Formula & Space group & Theory & Vibrational contribution to the free energy at 50 K [meV/atom] & Vibrational contribution to the free energy at 100 K [meV/atom] & Vibrational contribution to the free energy at 200 K [meV/atom] & Vibrational contribution to the free energy at 298 K [meV/atom] & Vibrational contribution to the free energy at 600 K [meV/atom] & Vibrational contribution to the free energy at 1000 K [meV/atom] \\
\hline
hexagonal MnLa₄Si₃O₁₃ & P6₃, no. 173 & r2SCAN+U & 73 & 71 & 62 & 45 & -42 & -212 \\
Sr2CoNbO6 & Fm-3m & r2SCAN+U & 64 & 63 & 53 & 36 & -52 & -226 \\
monoclinic Sr₆TeSe₅ & C2/m, no. 12 & r2SCAN+rVV10 & 21 & 15 & -11 & -48 & -207 & -477 \\
rhombohedral Hf₆ON & R3̄, no. 148 & r2SCAN & 39 & 35 & 17 & -11 & -137 & -364 \\
tetragonal Zn₂GeSe₄ & I4̄2m, no. 121 & r2SCAN & 28 & 24 & 2 & -30 & -173 & -422 \\
tetragonal SnNi₂Zr₂ & P4₂/mnm, no. 136 & r2SCAN & 28 & 25 & 6 & -25 & -161 & -402 \\
tetragonal Ru₂SrP₂ & I4/mmm, no. 139 & r2SCAN & 42 & 39 & 25 & 0.0 & -116 & -327 \\
orthorhombic V₃PN & Cmcm, no. 63 & r2SCAN & 60 & 59 & 50 & 33 & -55 & -229 \\
rhombohedral BiSb₃Te₆ & R3m, no. 160 & r2SCAN+rVV10 & 15 & 6 & -27 & -72 & -254 & -555 \\
monoclinic AuAgS₄ & P2/c, no. 13 & r2SCAN & 37 & 32 & 12 & -18 & -150 & -385 \\
cubic AlGa₃P₄ & P4̄3m, no. 215 & r2SCAN & 49 & 47 & 35 & 14 & -89 & -284 \\
Cs2Ba2US6 & C2/m & r2SCAN+rVV10 & 26 & 20 & -5 & -41 & -194 & -457 \\
rhombohedral AlSiTe & R3̄m, no. 166 & r2SCAN+rVV10 & 43 & 39 & 23 & -3 & -122 & -339 \\
CdI2-type vanadium diiodide & - & r2SCAN+U+rVV10 & 21 & 15 & -12 & -50 & -211 & -485 \\
monoclinic AlFeY₂O₆ & P2₁/c, no. 14 & r2SCAN+U & 69 & 68 & 61 & 46 & -33 & -193 \\
orthorhombic B₂SO₆ & Ibam, no. 72 & r2SCAN & 119 & 118 & 114 & 105 & 51 & -67 \\
SrCo3(CO3)4 & R3 & r2SCAN+U & 102 & 100 & 92 & 77 & 1 & -149 \\
tetragonal CuNa₂KO₂ & I4mm, no. 107 & r2SCAN & 43 & 39 & 22 & -4 & -125 & -344 \\
In3SeF7 & P3m1 & r2SCAN+rVV10 & 43 & 39 & 22 & -4 & -126 & -345 \\
orthorhombic PtK₂S₂ & Immm, no. 71 & r2SCAN & 31 & 26 & 6 & -26 & -164 & -407 \\
β-iron tetraphosphide & - & r2SCAN & 63 & 63 & 56 & 43 & -36 & -198 \\
O3-type potassium chromite & - & r2SCAN+U & 64 & 63 & 55 & 40 & -43 & -209 \\
monoclinic bismuth disulfide & C2/m, no. 12 & r2SCAN+rVV10 & 31 & 26 & 4 & -29 & -171 & -419 \\
tetragonal La₂CaS₂F₄ & I4/mmm, no. 139 & r2SCAN & 39 & 37 & 23 & 0.0 & -115 & -326 \\
marcasite FeS2 & Pnnm & r2SCAN & 60 & 60 & 53 & 39 & -42 & -206 \\
Ca2RhTiO6 & P21/c & r2SCAN & 62 & 61 & 53 & 37 & -48 & -217 \\
cubic Au₃Tm₃Sb₄ & I4̄3d, no. 220 & r2SCAN & 17 & 10 & -20 & -61 & -233 & -521 \\
rhombohedral Ge₈Te₇Se & R3m, no. 160 & r2SCAN+rVV10 & 19 & 12 & -16 & -56 & -224 & -505 \\
rhombohedral SnSiO₃ & R3̄, no. 148 & r2SCAN+rVV10 & 85 & 83 & 76 & 63 & -9 & -157 \\
TaF5 & C2/m & r2SCAN+rVV10 & 56 & 53 & 38 & 16 & -93 & -292 \\
tetragonal GaCoNiO₄ & P4₁22, no. 91 & r2SCAN+U & 76 & 75 & 69 & 57 & -15 & -164 \\
Y2NiCoO6 & P21/c & r2SCAN+U & 65 & 64 & 57 & 42 & -41 & -205 \\